Simulation summary

Formula & Method & Remark & Result & lab value \\
\hline
rhombohedral Bi3Se4(0001)/rhombohedral CaSnF6(01-12) interface & r2SCAN+rVV10 with HSE06 band edges & this method failed a lab check: a barrier's change between two metals on one substrate & barrier height ΦBn 1.61 eV; barrier height ΦBp 6.36 eV & - \\
R-3m PtCoO2(0001) on I-42d AgGaTe2(101), fit 2 & r2SCAN+rVV10 with HSE06 band edges & this method failed a lab check: a barrier's change between two metals on one substrate & barrier height ΦBn 0.848 eV; barrier height ΦBp 0.211 eV & - \\
delafossite PtCoO2(11-20)/monoclinic Y2SiO5(10-1) interface & r2SCAN+rVV10 with HSE06 band edges & this method failed a lab check: a barrier's change between two metals on one substrate & barrier height ΦBn 3.07 eV; barrier height ΦBp 3.49 eV & - \\
Mo(100)/ML phosphorene & r2SCAN+rVV10 with HSE06 band edges & the sheet didn't stay whole; this method failed a lab check: a barrier's change between two contacts, against spectra & barrier height ΦBn 0.836 eV; barrier height ΦBp 0.681 eV & - \\
B-type pentoxide-type Ta2O5(100)/Cu3Au(111) interface & r2SCAN+rVV10 with HSE06 band edges & - & barrier height ΦBn 0.581 eV & - \\
monolayer HfS2 on Ti3C2Cl2 & r2SCAN+rVV10 with HSE06 band edges & this method failed a lab check: a barrier's change between two contacts, against spectra & barrier height ΦBn 0.252 eV; barrier height ΦBp 1.80 eV & - \\
full-Heusler Co2FeGa(111)/trigonal Ge2As2Te5(0001) interface & r2SCAN+rVV10 with HSE06 band edges & this method failed a lab check: a barrier's change between two metals on one substrate & barrier height ΦBn -0.114 eV; barrier height ΦBp 0.566 eV & - \\
trigonal Ag2F(10-10)/cubic GeTe(100) interface & r2SCAN+rVV10 with HSE06 band edges & this method failed a lab check: a barrier's change between two metals on one substrate & barrier height ΦBn 0.504 eV; barrier height ΦBp -0.222 eV & - \\
Fm-3m Al(100) on P42/nmc Zn3P2(001) & r2SCAN+rVV10 with HSE06 band edges & this method failed a lab check: a barrier's change between two metals on one substrate & barrier height ΦBn 0.535 eV; barrier height ΦBp 0.636 eV & Al on Zn3P2: Schottky barrier for holes 0.75 eV (p-type film Schottky diode) \\
B2 PrHg(100)/orthorhombic Ba2PdF6(100) interface & r2SCAN+rVV10 with HSE06 band edges & this method failed a lab check: a barrier's change between two metals on one substrate; 4f levels left out & barrier height ΦBn 0.442 eV; barrier height ΦBp 3.58 eV & - \\
NaCl-type InTe(100)/tetragonal BAsO4(100) interface & r2SCAN+rVV10 with HSE06 band edges & this method failed a lab check: a barrier's change between two metals on one substrate & barrier height ΦBn 0.356 eV; barrier height ΦBp 6.39 eV & - \\
cubic TiN(100)/rhombohedral InSe(0001) interface & r2SCAN+rVV10 with HSE06 band edges & this method failed a lab check: a barrier's change between two metals on one substrate & barrier height ΦBn -0.481 eV; barrier height ΦBp 1.60 eV & - \\
HfO2(101) (tetragonal zirconia type)/V(110) interface & r2SCAN+rVV10 with HSE06 band edges & - & barrier height ΦBn 1.99 eV & - \\
rhombohedral Bi(0001)/rhombohedral RbLuO2(10-14) interface & r2SCAN+rVV10 with HSE06 band edges & this method failed a lab check: a barrier's change between two metals on one substrate & barrier height ΦBn 3.40 eV; barrier height ΦBp 1.77 eV & - \\
Sb(01-12)/ML HfS2 & r2SCAN+rVV10 with HSE06 band edges & this method failed a lab check: a barrier's change between two contacts, against spectra & barrier height ΦBn 0.239 eV; barrier height ΦBp 1.81 eV & - \\
cubic FeNi3(100)/tetragonal RbAlF4(001) interface & r2SCAN+rVV10 with HSE06 band edges & this method failed a lab check: a barrier's change between two metals on one substrate & barrier height ΦBn 6.62 eV; barrier height ΦBp 3.04 eV & - \\
HfN(100)/ML WSe2 & r2SCAN+rVV10 with HSE06 band edges & this method failed a lab check: a barrier's change between two contacts, against spectra & barrier height ΦBn 0.494 eV; barrier height ΦBp 1.26 eV & - \\
cubic ScAl3(110)/tetragonal SnO2(100) interface & r2SCAN+rVV10 with HSE06 band edges & this method failed a lab check: a barrier's change between two metals on one substrate & barrier height ΦBn -0.469 eV; barrier height ΦBp 3.32 eV & - \\
Ge(111) with a Li overlayer & r2SCAN with HSE06 band edges & - & barrier height ΦBn 0.457 eV; barrier height ΦBp 0.195 eV & - \\
monolayer TiS3 on Sc(10-10) & r2SCAN+rVV10 with HSE06 band edges & the sheet didn't stay whole; this method failed a lab check: a barrier's change between two contacts, against spectra & barrier height ΦBn 0.0614 eV; barrier height ΦBp 1.05 eV & - \\
trigonal Ti6O(0001)/orthorhombic CsS(010) interface & r2SCAN+rVV10 with HSE06 band edges & this method failed a lab check: a barrier's change between two metals on one substrate & barrier height ΦBn 2.34 eV; barrier height ΦBp 0.368 eV & - \\
Im-3m Li(100) on P213 RuGe(100) & r2SCAN+rVV10 with HSE06 band edges & this method failed a lab check: a barrier's change between two metals on one substrate & barrier height ΦBn 0.325 eV; barrier height ΦBp 0.225 eV & - \\
Pd on Ga2AsSb(110) & r2SCAN with HSE06 band edges & this method failed a lab check: a barrier's change between two contacts on one III–V crystal; this method failed a lab check: a barrier's change between two nitrides or other such compounds on Si or Ge & barrier height ΦBn 0.245 eV; barrier height ΦBp 0.167 eV & - \\
face-centered cubic Al(100)/tetragonal CdZnTe2(100) [zincblende (110)] interface, fit 3 & r2SCAN+rVV10 with HSE06 band edges & this method failed a lab check: a barrier's change between two metals on one substrate & barrier height ΦBn 0.698 eV; barrier height ΦBp 0.831 eV & - \\